{"formula": "free h-BN monolayer in vacuum", "case": "recoil ejection of B from the surface, cell 4.06 nm², 0 K, highest B in the slab (3 B-N bonds to the surface) recoiling with 20.46 eV at 50° from the outward normal, azimuth random and open, single trajectory", "xc": "r²SCAN molecular dynamics", "magnetic moment from the spin density inside the B's atomic spheres at a simulation time of 82.53 fs [Bohr magnetons]": 0.40}